The band of the bend of OH bonded to Ru (one mode per cell) at the reacting site after the step O-Ru(C5H5)* + H2O + H2O → O-Ru(OH)* + CpH + H2O (earlier: RuCp2 binds at O-H and loses Cp as CpH) on hydroxylated α-cristobalite SiO₂(101) (single silanols, 4.9 OH/nm²) (1.6 nm² per periodic cell) was studied in r²SCAN+rVV10 (remark: not checked against measurements; the product may have lower forms), where its integrated IR absorption intensity per cell, polarised along the surface normal equals 8.4 km/mol. Within DFT (PBEsol), the band of the antisymmetric Mo-O stretch of O bonded to two Al and Mo (mixed with the skeletal bend at Al bonded to six O; 2 modes per cell) at the reacting site after the step O-H* + (O)2MoF4* → (O)3MoF3* + HF (earlier: MoF6 binds at O-H and loses F as HF, then the grafted group loses F as HF to another O-H) on hydroxyl-terminated α-Al₂O₃(0001) (15.3 μ-OH/nm²) (1.4 nm² per periodic cell) (remark: not checked against measurements; the product may have lower forms; less sure, as it couples to atoms that were held; rough, from few k-points) is found to have an IIR per cell (in-plane, x + y) of 2300 km/mol. The band of the symmetric Mo-C stretch of C bonded to three Mo, O and W (mixed with the skeletal bend at C bonded to three Mo, O and W; the higher in wavenumber of 2 such; one mode per cell) at the reacting site after the step W(CO)6 → W(CO)5* + CO* on bare Mo(110) (1.1 nm² cell) was studied in DFT (PBEsol) (remark: not checked against measurements; the product may have lower forms), where its integrated IR absorption intensity per cell, polarised along the surface normal equals 10 km/mol. The band of the Si-N stretch of NH2 bonded to Hf and Si (3 modes per cell) at the reacting site before the step N-H* + N-Hf(NH2)3* → (N)2Hf(NH2)2* + NH3 (earlier: HfCl4 binds at N-H and loses Cl as HCl, then NH3 replaces the grafted group's Cl with NH2, releasing HCl (three times)) on (0001) surface of β-Si₃N₄ bearing 6.0 NH₂ and 6.0 NH per square nanometer (1.5 nm² per periodic cell) was studied in rev-vdW-DF2 (remark: not checked against measurements), where its integrated IR absorption intensity per cell, polarised along the surface normal equals 12 km/mol.